First-principles data

According to PBEsol, PtNi (R-3m) has a V/N of 13.0 Å³ per atom.
At the revTPSS level, indium aluminum nitride (InAl5N6) (Cm) ((100)-plane biaxial strain: +2.4%) (remark: doubtful) shows a hole effective mass mh* harmonically averaged over directions of 1.001 m₀.
According to HSE06@PBE, cesium strontium chloride (CsSrCl3) (Cmcm) has a computed band gap of 6.82 eV.
At the LDA level, TaNbAsP (Imm2) (at 5 GPa) shows a V/N of 15.8 Å³ per atom.